DFT results

* O vacancy near the interface of SiO2 on the polar faces of Al0.25Ga0.75N, N-face (000-1) Al0.25Ga0.75N/a-SiO2 interface 2, site 5.8 Å into the SiO2, bonded to 2 Si: HSE06 hybrid DFT (remark: one site in one model; a metastable level; a nearby site is lower; a lower state of another sort isn't counted; not converged with the cell's size; this method missed its lab check) +2/+1 trap level above the Al0.25Ga0.75N valence band edge 1.36 eV, trap level (+2/+1) below EC of Al0.25Ga0.75N 2.36 eV, thermodynamic transition level ε(+2/+1) relative to the valence band maximum of amorphous SiO2 2.19 eV, depth of the (+2/+1) defect level below the conduction band edge of amorphous SiO2 5.29 eV
* interfacial N dangling bond backed by two Ga and one Al, with F added, in Si3N4 on the polar faces of Al0.25Ga0.75N, 1.0 Å deep in Al0.25Ga0.75N, interface 2, N-face (000-1) Al0.25Ga0.75N/Si3N4: HISS (remark: one site in one model; a lower structure may be missing; the passivant doesn't stay bonded at the defect; the defect moves or rebonds away from this site; its depth differs with its charge; the same calculation in HSE06 missed its lab check) -1/-2 trap level above the Al0.25Ga0.75N valence band edge 2.17 eV
* interstitial H near the interface of Al2O3 on Al0.25Ga0.75N(0001), 4.6 Å into the amorphous Al2O3 from interface 2, the N face, (000-1), of Al0.25Ga0.75N against Al2O3, bonded to 1 O at charge +1, bonded to 1 Al at charge -1: r2SCAN meta-GGA (remark: one site in one model; a metastable level in HSE06; the same calculation in HSE06 missed its lab check) 0/-1 trap level above the Al0.25Ga0.75N valence band edge 0.92 eV